DFT results

r²SCAN run on ordered AlSb0.125As0.875 in F-43m, cubic, Hf-for-Al substitution (Hf(Al)), ordered alloy, 16e site, 4 As neighbours at a mean 2.48 Å finished: Bader charge on Hf for defect charge state q = +1 = 1.87 e
r2SCAN+rVV10 run on fluorinated monoclinic HfO2(-111) surface at a F coverage of 18.3 nm⁻², top Hf atom (originally bonded to 6 F; already out on the surface, 6.3 Å from its lattice site) carrying 1 OCH3 (the surface has 1 F fewer), after surface restructuring, in a cell of 1.31 nm² (remark: includes a rearrangement of the surface; the surface has many rebuilt forms, and lower ones may exist; the surface is metastable, as it has a lower form) finished: Bader partial charge on the hafnium atom = 2.84 e, total ligand charge by Bader partitioning = -0.62 e, displacement of the Hf atom away from the surface = -1.28 Å, shortest surface bond of the Hf atom = 2.08 Å, remaining back-bond count of the Hf atom to the surface = 3
r2SCAN+rVV10 run on amorphous HfOF2, top Hf atom (originally bonded to 6 F) carrying 2 CO, 1.39 nm² cell (remark: a state may be metastable; one site of one small amorphous model) finished: Bader partial charge on the hafnium atom = 2.83 e, total ligand charge by Bader partitioning = 0.12 e, displacement of the Hf atom away from the surface = 0.04 Å, shortest surface bond of the Hf atom = 2.01 Å, remaining back-bond count of the Hf atom to the surface = 5